DFT results

Formula & Space group & lab value & Functional & ρ$_{calc}$ [g/cc] & ΔE vs. competing phases [meV atom⁻¹] & Cohesive energy E$_{c}$ [eV/atom] & N(E$_{F}$) [per eV per atom] \\
\hline
hexagonal vanadium(III) oxyfluoride (VOF) & No. 187 & VOF (rutile, P42/mnm): density 4.46 g/cm³ (directly observed density) & DFT (PBE) & 3.90 & 104 & 5.66 & 0.43 \\